Simulation summary

Crystal; Symmetry; System; Theory; Remark; Result
FeCo4; C2/m; (100) surface, 7.1 Å film; DFT-PBEsol; -; "density of states within about 0.2 eV of the Fermi level 0.996 states/eV per atom; spin polarisation near the Fermi level -63.14 %; largest spin moment on one atom 2.568 μB"
orthorhombic Ge2N2O; Cmc21, #36; (0 1 0) surface, film thickness 11.7 Å; DFT-PBEsol; -; ionization energy 6.67 eV
Sb4Se3Te3; Pm; sheet, 1 layer; DFT (LDA); doubtful; ionization energy 4.91 eV
TiPdSi2; P21/m; -; DFT-PBE; -; energy of formation -0.49 eV/atom